Simulation summary

tetragonal KFeAs (P4/nmm) by r2SCAN+rVV10 → hole mass (in the ab plane) 1.1 m_e, hole mass (along c) 18 m_e
DyMn2 (Fd-3m) by r²SCAN → interband ε2 (3 eV) 12, interband ε2 (5 eV) 6.5
SrCaCuGe2Si (Fmmm) by r²SCAN → elastic constant (C44) 33.7 GPa, elastic constant (C55) 66.0 GPa, elastic constant (C66) 37.7 GPa
monoclinic RbTlGa2I4 (P2/m) by r2SCAN+rVV10 → electron density of states mass 0.39 m_e, effective density of conduction states at 300 K 6.1e+18 per cm³, distance to the next conduction band 0.18 eV, hole mass 0.40 m_e, hole density of states mass 0.47 m_e, effective density of valence states at 300 K 8.2e+18 per cm³
orthorhombic ordered Ba1.5Ca0.5Ge (Ibam) by r²SCAN → nearest neighbours (Ca–Ge) 3.10 Å, nearest neighbours (Ba–Ge) 3.26 Å
tetragonal CaCm2S4 (I-42d) by r²SCAN → quadrupole coupling size (S) 2.72 MHz, highest NQR line (S) 1.53 MHz
monoclinic TlMgMnTe3 (P21/m) by r2SCAN+rVV10 → field gradient Vzz (Tl) 2.46 ×10²¹ V/m², field gradient's asymmetry (Tl) 0.59, field gradient Vzz (Mg) -0.98 ×10²¹ V/m², field gradient's asymmetry (Mg) 0.57, quadrupole coupling size (Mg) 4.73 MHz, highest NQR line (Mg) 1.34 MHz
Ti5CuGa3 (P63/mcm) by r²SCAN → mean Bader charge (Ti) 1.04 e, mean Bader charge (Cu) -0.69 e, mean Bader charge (Ga) -1.50 e